DFT results

LAK with a full core hole on r2SCAN geometries gives an O atom (neighbours Ga at 1.84 Å (which has 4 O), Ga at 1.88 Å (6 O), Ga at 1.98 Å (6 O)) in amorphous In-Ga oxide (In:Ga = 1:5) (defect-free, quenched sample 3, rearranged to a lower form, 1 eV broadening, energy scale calibrated to ZnO's measured peak) (remark: such values missed their lab check; a learned potential made the glass) an onset energy of the oxygen K-edge NEXAFS spectrum at the 0.25 Mb level of 532.63 eV, an E<sub>centroid</sub> (O K-edge XAS, 528–548 eV) of 539.26 eV, an O K-edge XAS peak position (1st of 2 peaks) of 535.1 eV and an O K-edge XAS peak position (peak 2 of 2) of 540.0 eV.

r2SCAN with half a core hole predicts that an O atom (neighbours Ga at 1.85 Å (which has 4 O), In at 2.15 Å (5 O), In at 2.28 Å (6 O)) in non-crystalline In–Ga–Zn oxide with [In]:[Ga]:[Zn] = 3:2:1 (defect-free, quenched sample 6, 1 eV broadening, energy scale calibrated to ZnO's measured peak) (remark: such values missed their lab check; a learned potential made the glass) has an onset energy of the oxygen K-edge NEXAFS spectrum at the 0.25 Mb level of 531.53 eV, an E<sub>centroid</sub> (O K-edge XAS, 528–548 eV) of 538.37 eV, an O K-edge XAS peak position (1st of 2 peaks) of 533.3 eV and an O K-edge XAS peak position (peak 2 of 2) of 537.2 eV.

r2SCAN with a full core hole predicts that an O atom (neighbours Zn at 1.96 Å (which has 4 O), Zn at 2.08 Å (4 O), Zn at 2.08 Å (4 O), In at 2.09 Å (5 O)) in amorphous In-Zn oxide (In:Zn = 1:5) (defect-free, quenched sample 6, rearranged to a lower form, 1 eV broadening, energy scale calibrated to ZnO's measured peak) (remark: such values missed their lab check; a learned potential made the glass) has an onset energy of the oxygen K-edge NEXAFS spectrum at the 0.25 Mb level of 531.62 eV, an E<sub>centroid</sub> (O K-edge XAS, 528–548 eV) of 538.57 eV, an O K-edge XAS peak position (1st of 3 peaks) of 533.1 eV, an O K-edge XAS peak position (peak 2 of 3) of 535.4 eV and an O K-edge XANES peak position (peak 3 of 3) of 538.6 eV.

r2SCAN with a full core hole gives an O atom (neighbours Ga at 1.81 Å (which has 4 O), Zn at 1.89 Å (4 O), Zn at 1.93 Å (4 O)) in amorphous InGaZnO4 of low density (4.75 g/cm³) (defect-free, quenched sample 8, 1 eV broadening, energy scale calibrated to ZnO's measured peak) (remark: such values missed their lab check; a learned potential made the glass) an onset energy of the oxygen K-edge NEXAFS spectrum at the 0.25 Mb level of 532.16 eV, an E<sub>centroid</sub> (O K-edge XAS, 528–548 eV) of 538.66 eV, an O K-edge XAS peak position (1st of 4 peaks) of 535.2 eV, an O K-edge XAS peak position (peak 2 of 4) of 538.0 eV, an O K-edge XANES peak position (peak 3 of 4) of 541.9 eV and a X-ray absorption peak energy E<sub>p</sub> (O K edge, 4th of 4 peaks) of 545.4 eV.

LAK with a full core hole on r2SCAN geometries predicts that the mean spectrum of 8 random O atoms in non-crystalline In–Ga–Zn oxide with [In]:[Ga]:[Zn] = 2:3:1 (defect-free, quenched sample 1, 1 eV broadening, energy scale calibrated to ZnO's measured peak) (remark: such values missed their lab check; a learned potential made the glass) has an onset energy of the oxygen K-edge NEXAFS spectrum at the 0.25 Mb level of 532.12 eV, an E<sub>centroid</sub> (O K-edge XAS, 528–548 eV) of 538.60 eV and an energy position E<sub>max</sub> of the only O K-edge XAS maximum of 534.8 eV.

r2SCAN with a full core hole gives the mean spectrum of 8 random O atoms in a-In-Zn-O (cation ratio In:Zn = 5:1) (defect-free, quenched sample 3, 1 eV broadening, energy scale calibrated to ZnO's measured peak) (remark: such values missed their lab check; a learned potential made the glass) an onset energy of the oxygen K-edge NEXAFS spectrum at the 0.25 Mb level of 531.40 eV, an E<sub>centroid</sub> (O K-edge XAS, 528–548 eV) of 538.22 eV, an O K-edge XAS peak position (1st of 2 peaks) of 533.3 eV and an O K-edge XAS peak position (peak 2 of 2) of 537.5 eV.